* rocksalt MgSe (space group Fm3̄m): DFT (r2SCAN) average ε_∞ 5.759, long-wavelength refractive index n_∞ averaged over polarisation directions 2.400, Δn (n_e − n_o) 0.000; vs experimental value: electronic permittivity 5.95 (rock-salt), refractive index 2.44 (rock salt, at 589 nm)
* Sc₂GeSe₄ (space group Fd3̄m): DFT-PBEsol softest optical mode frequency at q = 0 (negative if unstable) 65.90 1/cm, Δn (n_e − n_o) 0.000
* Ir2PtNi (space group I-4m2), +1.5% biaxial strain in the (001) plane, other dimensions held: DFT-PBEsol (remark: without LO-TO splitting) highest optical phonon frequency at Γ 211 1/cm
* HgIn₂Se₄ (space group I4̄): PET-OMAD-S (machine-learned potential) formation energy per atom -0.44 eV per atom
* Rb₃RhH₆ (space group Fm3̄m): TASK CBM effective mass 0.63 m0
* PtAl₃ (space group P3̄m1), on the lattice of CuAl3: WC calculated bandgap energy 0.00 eV
* Be2CdPbSe4 (space group I-4): DFT (r2SCAN) formation energy per atom -0.69 eV per atom
* TiSi₃C₄ (space group P3m1): DFT (r2SCAN) unit-cell parameter a 3.126 Å, unit-cell parameter c 10.40 Å, density ρ 3.399 g/cm^3, average nearest-neighbor distance 1.906 Å
* ordered SrSe₀.₅Te₀.₅ (space group P4/mmm): DFT (r2SCAN) formation energy per atom -2.17 eV per atom
* CaWS₄ (space group I4₁/a): hybrid DFT (HSE06) calculated bandgap energy 1.70 eV
* RbBeCl₃ (space group Cmc2₁): PET-OMat-S (machine-learned potential) (remark: without LO-TO splitting) highest optical phonon frequency at Γ 610 1/cm
* Cd4Hg2S4TeSe (space group P1): hybrid DFT (HSE06) formation energy per atom -0.57 eV per atom